Computed values

crystal	symmetry	case	theory	remark	result
Ta	Im-3m, no. 229	interstitial Ni (Ni_i) diffusion	optB86b-vdW on r2SCAN geometries	not checked against measurements	highest saddle-point energy along the Ni diffusion path relative to bulk Ni 2.68 eV
Mg in place of one Si atom 2.6 Å below the Si-terminated MnP-type RhSi(011) surface	-	axes b < a < c	RPBE on rescaled rev-vdW-DF2 geometries	the same calculation in rev-vdW-DF2 missed its lab check on pure metals	substitution energy of Mg for Si relative to bulk Mg and bulk Si 1.20 eV; E_segr from a like site at 4.2 Å depth to this site (negative if exothermic) -0.32 eV
(0001)-oriented β-Si3N4 with 6.0 NH2 and 6.0 NH surface species per nm²	-	band of the bend of CH bonded to two C and Hf (mixed with the C-C stretch of CH bonded to two C and Hf; the 2nd highest in wavenumber of 5 such; 2 modes per cell) at the reacting site after the step N-H* + HfCp(NMe2)3 → N-Hf(C5H5)(NMe2)2* + HNMe2, computational cell 1.5 nm² in area	r2SCAN+rVV10	the product may have lower forms	participation of the named motion in the band 79 %
amorphous mixed oxide of indium, gallium and zinc in the atomic proportions 2:2:1	-	O atom (bonded to 2 In and 1 Ga at 1.86 to 2.13 Å), sample 7, generated by quenching, no defect introduced	LAK on r2SCAN geometries	such values missed their lab check; a learned potential made the glass	C_Q(¹⁷O) 5.42 MHz
reaction Al(N(CH3)2)2(EtCp)* → Al(N(CH3)2)(EtCp)* + N(CH3)2* on Al/Ni-terminated NiAl(110)	-	-	harmonic transition-state theory on r2SCAN+rVV10//rev-vdW-DF2	the same calculation in rev-vdW-DF2 missed its lab check on barriers	lg(k_fwd/s⁻¹) at 200 °C 6.6; lg(k_fwd/s⁻¹) at 300 °C 7.8; lg(k_fwd/s⁻¹) at 400 °C 8.6; 300 °C reverse rate constant per site at unit coverages, log10(k/s⁻¹) 7.0; log10 of the reactive sticking coefficient at 300 °C 0.0
bare Cu(111) surface	-	reaction CHO2* + H2 → HCOOH + H* at a full inhibitor layer of HCOOH (bound by HCOOH → CHO2* + ½ H2; 6.7 per nm²), 1.48 nm² supercell, gas pressure 10 Pa	transition-state theory on r2SCAN+rVV10	this method missed its lab check on layers' densities and losses	log10(k_des/s⁻¹) of the gaseous product at 250 °C 7.4; log10 of the reactive sticking coefficient at 250 °C -6.8
atomic F adsorbed on α-cristobalite SiO2(101) with 4.9 Cl per nm²	-	coverage 0.61 per nm², reacted: on 1 Si, Cl came loose from the slab, and in the surface 1 Si-Cl bond opened	ωB97M-V//r2SCAN+rVV10	not checked against measurements; other products may be lower	reactive chemisorption energy, gas-phase reference (negative = exothermic) -2.17 eV
gaseous TaCl4(SMe)	-	name: tetrachloro(methanethiolato)tantalum	binary-encounter-Bethe (BEB) theory on Hartree-Fock orbitals with an ωB97M-V threshold	not checked against measurements; Hartree-Fock's electronic state may differ from DFT's	ionization rate constant Kiz for Maxwellian electrons at Te = 2 eV 3.8e-16 m³/s; ionization rate constant Kiz for Maxwellian electrons at Te = 3 eV 3.6e-15 m³/s; ionization rate constant Kiz for Maxwellian electrons at Te = 5 eV 2.6e-14 m³/s; ionization rate constant Kiz for Maxwellian electrons at Te = 10 eV 1.5e-13 m³/s
amorphous HfO2 with 6.7 OH per nm²	-	band of the bend of OH bonded to two Hf (the 5th highest in wavenumber of 5 such; one mode per cell), 1.2 nm² cell	r2SCAN+rVV10	such values missed their lab check in r2SCAN+rVV10; one small patch, and a learned potential made the glass	vibrational frequency in the harmonic approximation 661 cm-1; harmonic vibrational frequency upon H-to-D isotopic substitution 510 cm-1
ZrF4 (β polymorph), (100) surface	-	reaction ZrH* + F* + SiH4(g) → ZrH2* + SiH3F(g) at a top Zr atom (originally bonded to 6 F), periodic surface cell, 1.54 nm² in area	rev-vdW-DF2//r2SCAN+rVV10	not checked against measurements	reaction energy for uptake of the ligand 1.00 eV
V_O near the a-Al2O3/a-InGaZn4O7 interface	-	1.4 Å into the amorphous InGaZn4O7 from interface 2, total charge 0, reaction: the O vacancy + H2 → 2 H on its cations	HSE06 + transition-state theory with a kT/h prefactor	one path at one site in one model; the reactants have a lower arrangement; not checked against measurements	decadic logarithm of the forward rate constant in 1/s, corrected for zero-point energy, at 125 °C 7.5; decadic logarithm of the forward rate constant in 1/s, corrected for zero-point energy, at 400 °C 10.0
free-standing ZrO2 slab (parent phase: tetragonal P42/nmc, orientation: (101), cation layers: 6)	-	indexed on a 3.6 × 3.6 × 5.2 Å cell, 1×2 cell, bare, doped with 2 Y for Zr and 1 O vacancy per 91 Å² cell, dopants in the outermost cation layer	r2SCAN+rVV10	not checked against measurements	avg. effective CN of Y 6.45; average bond length around yttrium 2.336 Å; average Bader charge of Y 2.26 e; Y–Y NN distance 7.13 Å; minimum distance between Y and the oxygen vacancy 4.12 Å; mean Δ(bond vector) far from dopants 0.03 Å